DFT results

a-HfO2 slab with 6.7 surface OH per nm², HfCl4 adsorbed on a full inhibitor layer of hexafluoroacetylacetone (enol) (bound by Hhfac + OH* → C5HO2F6* + H2O; 2.5 per nm²), less one molecule per cell,, 1.19 nm² cell | r²SCAN+rVV10 (remark: not checked against measurements; includes a rearrangement of the surface; one patch of a glass that a learned potential made; the reference layer relaxed to a lower form) | molecular adsorption energy (negative if bound): -1.62 eV
bare tungsten(110), triethylaluminium adsorbed on a full inhibitor layer of butanethiol (bound by BuSH → C4H9S* + ½ H2; 6.1 per nm²), 1.48 nm² cell | r²SCAN+rVV10 (remark: not checked against measurements) | molecular adsorption energy (negative if bound): -0.52 eV
amorphous SiO2 with a methylated surface, used as a model of SiOCH, having 2.8 Si-CH3 and 1.4 OH per square nanometer, TiI4 adsorbed on a full inhibitor layer of (dimethylamino)trimethylsilane (bound by SiMe3(NMe2) + H* → SiC3H9* + C2H7N; 0.7 per nm²), 1.45 nm² cell | r²SCAN+rVV10 (remark: not checked against measurements; one patch of a glass that a learned potential made; the slab may have a lower form) | molecular adsorption energy (negative if bound): -0.60 eV
Cl/NH-terminated β-Si3N4(0001) (6.0 Cl nm⁻², 6.0 NH nm⁻²), tetrakis(ethylmethylamido)hafnium adsorbed, 1.50 nm² cell | r²SCAN+rVV10 (remark: not checked against measurements) | molecular adsorption energy (negative if bound): -0.67 eV
bare TiN(100), bis(acetylacetonato)dioxomolybdenum adsorbed on a full inhibitor layer of butanethiol (bound by BuSH → C4H9S* + ½ H2; 5.6 per nm²), 1.78 nm² cell | rev-vdW-DF2//r²SCAN+rVV10 (remark: not checked against measurements; its electronic state is in doubt; the reference layer relaxed to a lower form) | molecular adsorption energy (negative if bound): -0.54 eV
bare amorphous Al2O3, bis(cyclopentadienyl)ruthenium adsorbed, 1.11 nm² cell | HSE06-D3(BJ)//r²SCAN+rVV10 (remark: not checked against measurements; includes a rearrangement of the surface; one patch of a glass that a learned potential made) | molecular adsorption energy (negative if bound): -1.28 eV
bare copper(111), tricarbonyl(trimethylenemethane)ruthenium adsorbed on a full inhibitor layer of butanoic acid (bound by nPrCOOH → C4H7O2* + ½ H2; 6.1 per nm²), less one molecule per cell,, 1.48 nm² cell | rev-vdW-DF2//r²SCAN+rVV10 (remark: not checked against measurements) | molecular adsorption energy (negative if bound): -0.32 eV
bare iridium(111), tricarbonyl(trimethylenemethane)ruthenium adsorbed on a full inhibitor layer of aniline (bound by aniline → aniline*; 1.3 per nm²), less one molecule per cell,, 1.59 nm² cell | rev-vdW-DF2//r²SCAN+rVV10 (remark: not checked against measurements) | molecular adsorption energy (negative if bound): -2.78 eV
bare rhodium(111), tricarbonyl(trimethylenemethane)ruthenium adsorbed, 0.99 nm² cell | optB88-vdW//r²SCAN+rVV10 (remark: not checked against measurements; its electronic state is in doubt; r2SCAN+rVV10's magnetism here may be an artefact) | molecular adsorption energy (negative if bound): -2.80 eV
amorphous MoO3 with 4.1 OH per nm² (a model of molybdenum's native oxide), tricarbonyl(trimethylenemethane)ruthenium adsorbed on a full inhibitor layer of butylphosphonic acid (bound by BuPO3H2 + OH* → PC4H10O3* + H2O; 3.4 per nm²), less one molecule per cell,, 1.46 nm² cell | r²SCAN+rVV10 (remark: not checked against measurements; a structure isn't fully relaxed; one patch of a glass that a learned potential made; the reference layer relaxed to a lower form) | molecular adsorption energy (negative if bound): -0.61 eV
bare ruthenium(0001), H2O adsorbed on a full inhibitor layer of N,N-dimethylaniline (bound by PhNMe2 → C8H10N* + ½ H2; 1.9 per nm²), 1.57 nm² cell | optB88-vdW//r²SCAN+rVV10 (remark: r2SCAN+rVV10 missed its lab check on layers' densities and losses) | molecular adsorption energy (negative if bound): -0.42 eV
amorphous TiO2 with 4.1 OH per nm², carrying the product of O-H* + Ru(C6H6)(chd) → O-Ru(C6H6)(chd·H)*, H2 adsorbed, 1.46 nm² cell | optB88-vdW//r²SCAN+rVV10 (remark: not checked against measurements; one patch of a glass that a learned potential made) | molecular adsorption energy (negative if bound): -0.13 eV
bare cobalt(0001), tricarbonyl(trimethylenemethane)ruthenium adsorbed on a full inhibitor layer of butylphosphonic acid (bound by BuPO3H2 → PC4H10O3* + ½ H2; 5.4 per nm²), less one molecule per cell,, 1.47 nm² cell | rev-vdW-DF2//r²SCAN+rVV10 (remark: not checked against measurements) | molecular adsorption energy (negative if bound): -0.59 eV
uncovered WC(0001) terminated by W, (cyclopentadienyl)tris(dimethylamido)hafnium adsorbed, 0.88 nm² cell | RPBE//r²SCAN+rVV10 (remark: not checked against measurements) | molecular adsorption energy (negative if bound): 0.38 eV
2×1 reconstruction of the Si0.5Ge0.5 (100) surface terminated with one chlorine per dimerized atom, SiH3Cl adsorbed, 1.22 nm² cell | ωB97M-V//r²SCAN+rVV10 (remark: not checked against measurements; one random arrangement of the alloy) | molecular adsorption energy (negative if bound): -0.23 eV
hydroxylated wurtzite ZnO(0001), with 5.6 bridging OH per nm², Mo(CO)6 adsorbed, 1.08 nm² cell | ωB97M-V//r²SCAN+rVV10 (remark: not checked against measurements; the polar slab has an unscreened field) | molecular adsorption energy (negative if bound): -0.59 eV